gas-phase reaction BiMe2(OEt) → BiMe2 + OEt by a collision-limit estimate on ωB97M-V//PBE0-D3(BJ) (remark: not checked against measurements) → maximum possible log10 k∞ at 200 °C, k∞ in s⁻¹ -7.6, maximum possible log10 k∞ at 300 °C, k∞ in s⁻¹ -2.9, maximum possible log10 k∞ at 400 °C, k∞ in s⁻¹ 0.4
gas-phase reaction SnMe2Cl2 → SnMeCl2 + Me by a collision-limit estimate on ωB97M-V//PBE0-D3(BJ) (remark: not checked against measurements) → maximum possible log10 k∞ at 200 °C, k∞ in s⁻¹ -13.1, maximum possible log10 k∞ at 300 °C, k∞ in s⁻¹ -7.5, maximum possible log10 k∞ at 400 °C, k∞ in s⁻¹ -3.7
gas-phase reaction MnCp(CO)2(PMe3) → MnCp(CO)(PMe3) + CO by a collision-limit estimate on ωB97M-V//PBE0-D3(BJ) (remark: not checked against measurements; unsure, as CCSD(T) disagrees) → maximum possible log10 k∞ at 200 °C, k∞ in s⁻¹ 0.4, maximum possible log10 k∞ at 300 °C, k∞ in s⁻¹ 3.8, maximum possible log10 k∞ at 400 °C, k∞ in s⁻¹ 6.1
gas-phase reaction Mo(thd)3 → Mo(thd)2 + thd, thd: 2,2,6,6-tetramethyl-3,5-heptanedionato by a collision-limit estimate on r²SCAN-D4//PBE0-D3(BJ) (remark: not checked against measurements) → maximum possible log10 k∞ at 200 °C, k∞ in s⁻¹ -25.3, maximum possible log10 k∞ at 300 °C, k∞ in s⁻¹ -17.1, maximum possible log10 k∞ at 400 °C, k∞ in s⁻¹ -11.3
the gas-phase reaction [SrEt2]2 → 2 SrEt2 by a collision-limit estimate on ωB97M(2)//PBE0-D3(BJ) (remark: not checked against measurements) → maximum possible log10 k∞ at 200 °C, k∞ in s⁻¹ -8.2, maximum possible log10 k∞ at 300 °C, k∞ in s⁻¹ -3.5, maximum possible log10 k∞ at 400 °C, k∞ in s⁻¹ -0.3
gas-phase reaction GeCl3(NEtMe) → GeCl2(NEtMe) + Cl by a collision-limit estimate on PBE0-D3(BJ) (remark: not checked against measurements) → maximum possible log10 k∞ at 200 °C, k∞ in s⁻¹ -22.2, maximum possible log10 k∞ at 300 °C, k∞ in s⁻¹ -15.3, maximum possible log10 k∞ at 400 °C, k∞ in s⁻¹ -10.5
gas-phase reaction AlF3(PH3) → AlF3 + PH3 by a collision-limit estimate on ωB97M(2)//PBE0-D3(BJ) (remark: not checked against measurements) → maximum possible log10 k∞ at 200 °C, k∞ in s⁻¹ 8.0, maximum possible log10 k∞ at 300 °C, k∞ in s⁻¹ 9.5, maximum possible log10 k∞ at 400 °C, k∞ in s⁻¹ 10.6
the gas-phase reaction Ga(iPr-fmd) → Ga + iPr-fmd, iPr-fmd: N,N'-diisopropylformamidinato by a collision-limit estimate on PBE0-D3(BJ) (remark: not checked against measurements) → maximum possible log10 k∞ at 200 °C, k∞ in s⁻¹ -21.0, maximum possible log10 k∞ at 300 °C, k∞ in s⁻¹ -14.3, maximum possible log10 k∞ at 400 °C, k∞ in s⁻¹ -9.6
gas-phase reaction [AlMe2(OEt)]2 → 2 AlMe2(OEt) by a collision-limit estimate on r²SCAN-D4//PBE0-D3(BJ) (remark: not checked against measurements) → maximum possible log10 k∞ at 200 °C, k∞ in s⁻¹ -6.3, maximum possible log10 k∞ at 300 °C, k∞ in s⁻¹ -1.5, maximum possible log10 k∞ at 400 °C, k∞ in s⁻¹ 1.8
gas-phase reaction B(NMe2)2(OiPr) → B(NMe2)2 + OiPr by a collision-limit estimate on ωB97M-V//PBE0-D3(BJ) (remark: not checked against measurements) → maximum possible log10 k∞ at 200 °C, k∞ in s⁻¹ -39.3, maximum possible log10 k∞ at 300 °C, k∞ in s⁻¹ -28.9, maximum possible log10 k∞ at 400 °C, k∞ in s⁻¹ -21.5
gas-phase reaction SiMe3(NH2) → SiMe3 + NH2 by a collision-limit estimate on ωB97M(2)//PBE0-D3(BJ) (remark: not checked against measurements) → maximum possible log10 k∞ at 200 °C, k∞ in s⁻¹ -32.6, maximum possible log10 k∞ at 300 °C, k∞ in s⁻¹ -23.8, maximum possible log10 k∞ at 400 °C, k∞ in s⁻¹ -17.6
gas-phase reaction HfCp2(OiPr)2 → HfCp2(OiPr) + OiPr by a collision-limit estimate on PBE0-D3(BJ) (remark: not checked against measurements) → maximum possible log10 k∞ at 200 °C, k∞ in s⁻¹ -24.3, maximum possible log10 k∞ at 300 °C, k∞ in s⁻¹ -16.4, maximum possible log10 k∞ at 400 °C, k∞ in s⁻¹ -10.9
gas-phase reaction BCl2(NHtBu) → BCl2 + NHtBu by a collision-limit estimate on ωB97M-V//PBE0-D3(BJ) (remark: not checked against measurements) → maximum possible log10 k∞ at 200 °C, k∞ in s⁻¹ -40.4, maximum possible log10 k∞ at 300 °C, k∞ in s⁻¹ -29.8, maximum possible log10 k∞ at 400 °C, k∞ in s⁻¹ -22.4
the gas-phase reaction Mo(iPrCp)2H2 → Mo(iPrCp)2H + H by a collision-limit estimate on PBE0-D3(BJ) (remark: not checked against measurements) → maximum possible log10 k∞ at 200 °C, k∞ in s⁻¹ -12.6, maximum possible log10 k∞ at 300 °C, k∞ in s⁻¹ -7.5, maximum possible log10 k∞ at 400 °C, k∞ in s⁻¹ -3.8
the gas-phase reaction BMe2(hfac) → BMe2 + hfac, hfac: hexafluoroacetylacetonato by a collision-limit estimate on ωB97M-V//PBE0-D3(BJ) (remark: not checked against measurements) → maximum possible log10 k∞ at 200 °C, k∞ in s⁻¹ -39.3, maximum possible log10 k∞ at 300 °C, k∞ in s⁻¹ -28.6, maximum possible log10 k∞ at 400 °C, k∞ in s⁻¹ -21.2
the gas-phase reaction PI2 → PI + I by a collision-limit estimate on ωB97M-V//PBE0-D3(BJ) (remark: not checked against measurements) → maximum possible log10 k∞ at 200 °C, k∞ in s⁻¹ -5.3, maximum possible log10 k∞ at 300 °C, k∞ in s⁻¹ -1.7, maximum possible log10 k∞ at 400 °C, k∞ in s⁻¹ 0.8
gas-phase reaction [Al(SiH3)3]2 → 2 Al(SiH3)3 by a collision-limit estimate on CCSD(T)//PBE0-D3(BJ) (remark: not checked against measurements) → maximum possible log10 k∞ at 200 °C, k∞ in s⁻¹ 10.4, maximum possible log10 k∞ at 300 °C, k∞ in s⁻¹ 12.3
the gas-phase reaction B(OMe)3 → B(OMe)2 + OMe by a collision-limit estimate on ωB97M(2)//PBE0-D3(BJ) (remark: not checked against measurements) → maximum possible log10 k∞ at 200 °C, k∞ in s⁻¹ -42.6, maximum possible log10 k∞ at 300 °C, k∞ in s⁻¹ -31.7, maximum possible log10 k∞ at 400 °C, k∞ in s⁻¹ -24.1
gas-phase reaction BHF2 → BF2 + H by a collision-limit estimate on CCSD(T)//PBE0-D3(BJ) (remark: not checked against measurements) → maximum possible log10 k∞ at 200 °C, k∞ in s⁻¹ -33.5, maximum possible log10 k∞ at 300 °C, k∞ in s⁻¹ -24.7, maximum possible log10 k∞ at 400 °C, k∞ in s⁻¹ -18.5
the gas-phase reaction [Be(OH)2]2 → 2 Be(OH)2 by a collision-limit estimate on PBE0-D3(BJ) (remark: not checked against measurements) → maximum possible log10 k∞ at 200 °C, k∞ in s⁻¹ -5.0, maximum possible log10 k∞ at 300 °C, k∞ in s⁻¹ -0.8, maximum possible log10 k∞ at 400 °C, k∞ in s⁻¹ 2.1
gas-phase reaction BHF2 → BHF + F by a collision-limit estimate on r²SCAN-D4//PBE0-D3(BJ) (remark: not checked against measurements) → maximum possible log10 k∞ at 200 °C, k∞ in s⁻¹ -60.3, maximum possible log10 k∞ at 300 °C, k∞ in s⁻¹ -46.7, maximum possible log10 k∞ at 400 °C, k∞ in s⁻¹ -37.2
gas-phase reaction CoCp(CO)(NCMe) → CoCp(CO) + MeCN, NCMe: acetonitrile by a collision-limit estimate on PBE0-D3(BJ) (remark: not checked against measurements; a ground state's spin is unsure; at the collision or kT/h limit) → maximum possible log10 k∞ at 200 °C, k∞ in s⁻¹ 13.0, maximum possible log10 k∞ at 300 °C, k∞ in s⁻¹ 13.1, maximum possible log10 k∞ at 400 °C, k∞ in s⁻¹ 13.1
gas-phase reaction BMe2(OMe) → BMe2 + OMe by a collision-limit estimate on PBE0-D3(BJ) (remark: not checked against measurements) → maximum possible log10 k∞ at 200 °C, k∞ in s⁻¹ -40.7, maximum possible log10 k∞ at 300 °C, k∞ in s⁻¹ -30.2, maximum possible log10 k∞ at 400 °C, k∞ in s⁻¹ -22.8
gas-phase reaction SiH3(vinyl) → SiH3 + vinyl by a collision-limit estimate on PBE0-D3(BJ) (remark: not checked against measurements) → maximum possible log10 k∞ at 200 °C, k∞ in s⁻¹ -24.1, maximum possible log10 k∞ at 300 °C, k∞ in s⁻¹ -16.6, maximum possible log10 k∞ at 400 °C, k∞ in s⁻¹ -11.4
gas-phase reaction CoH(CO)4 → CoH(CO)3 + CO by a collision-limit estimate on ωB97M(2)//PBE0-D3(BJ) (remark: not checked against measurements) → maximum possible log10 k∞ at 200 °C, k∞ in s⁻¹ -4.1, maximum possible log10 k∞ at 300 °C, k∞ in s⁻¹ -0.2, maximum possible log10 k∞ at 400 °C, k∞ in s⁻¹ 2.6
gas-phase reaction La(OH)3 → La(OH)2 + OH by a collision-limit estimate on PBE0-D3(BJ) (remark: not checked against measurements) → maximum possible log10 k∞ at 200 °C, k∞ in s⁻¹ -36.5, maximum possible log10 k∞ at 300 °C, k∞ in s⁻¹ -27.1, maximum possible log10 k∞ at 400 °C, k∞ in s⁻¹ -20.5
gas-phase reaction SnF2 → SnF + F by a collision-limit estimate on PBE0-D3(BJ) (remark: not checked against measurements; spin-orbit coupling is treated only roughly) → maximum possible log10 k∞ at 200 °C, k∞ in s⁻¹ -38.4, maximum possible log10 k∞ at 300 °C, k∞ in s⁻¹ -28.9, maximum possible log10 k∞ at 400 °C, k∞ in s⁻¹ -22.2
gas-phase reaction [La(NCO)3]2 → 2 La(NCO)3 by a collision-limit estimate on CCSD(T)//PBE0-D3(BJ) (remark: not checked against measurements; the dimer is a loose pair) → maximum possible log10 k∞ at 200 °C, k∞ in s⁻¹ -13.5, maximum possible log10 k∞ at 300 °C, k∞ in s⁻¹ -7.6, maximum possible log10 k∞ at 400 °C, k∞ in s⁻¹ -3.4
gas-phase reaction Ca(MeCp)2 → Ca(MeCp) + MeCp by a collision-limit estimate on r²SCAN-D4//PBE0-D3(BJ) (remark: not checked against measurements) → maximum possible log10 k∞ at 200 °C, k∞ in s⁻¹ -20.4, maximum possible log10 k∞ at 300 °C, k∞ in s⁻¹ -13.3, maximum possible log10 k∞ at 400 °C, k∞ in s⁻¹ -8.4
gas-phase reaction Ti(NMe2)3(dmae) → Ti(NMe2)3 + dmae, dmae: 2-dimethylaminoethoxo by a collision-limit estimate on r²SCAN-D4//PBE0-D3(BJ) (remark: not checked against measurements) → maximum possible log10 k∞ at 200 °C, k∞ in s⁻¹ -24.7, maximum possible log10 k∞ at 300 °C, k∞ in s⁻¹ -16.6, maximum possible log10 k∞ at 400 °C, k∞ in s⁻¹ -11.0
gas-phase reaction PMe2(OSiMe3) → PMe2 + OSiMe3 by a collision-limit estimate on ωB97M(2)//PBE0-D3(BJ) (remark: not checked against measurements) → maximum possible log10 k∞ at 200 °C, k∞ in s⁻¹ -27.2, maximum possible log10 k∞ at 300 °C, k∞ in s⁻¹ -19.0, maximum possible log10 k∞ at 400 °C, k∞ in s⁻¹ -13.2
gas-phase reaction GeF4 → GeF3 + F by a collision-limit estimate on PBE0-D3(BJ) (remark: not checked against measurements) → maximum possible log10 k∞ at 200 °C, k∞ in s⁻¹ -36.9, maximum possible log10 k∞ at 300 °C, k∞ in s⁻¹ -27.3, maximum possible log10 k∞ at 400 °C, k∞ in s⁻¹ -20.6